Calculated properties

- an intermediate of the gas-phase ligand exchange RuOF4 + Al(CH3)2Cl → RuOClF3 + Al(CH3)2F, singlet, with both the old and the new bonds: ωB97X-D3(BJ) r(Ru–F) of the scissile bond 2.17 angstrom, Mayer bond order of the Ru–F bond broken in the reaction 0.35, r(Al–Cl) of the scissile bond 2.43 angstrom, Mayer bond order of the Al–Cl bond broken in the reaction 0.39, Ru-Cl bond distance (bond that forms during the reaction) 2.34 angstrom, Mayer bond order of the Ru–Cl bond formed in the reaction 0.81